Computed values

When Mg3VO4 (space group P2/c) (-2.4% biaxial strain in the (100) plane) is calculated with HSE, the lattice constant a is 5.237 Å, the lattice constant b is 5.841 Å, the lattice constant c is 5.028 Å, the density is 4.282 g/cm³, the mean distance to the nearest neighbour is 2.063 Å and the shortest distance from Mg to its first shell of neighbours is 2.043 Å.
We ran r²SCAN on In2BNP2 (space group Cm) (-1.5% uniaxial strain along [001]) and found that its lattice constant a is 11.87 Å, its lattice constant b is 3.620 Å, its lattice constant c is 5.215 Å, its density is 5.143 g/cm³, its mean distance to the nearest neighbour is 1.933 Å and its shortest distance from In to its first shell of neighbours is 2.202 Å.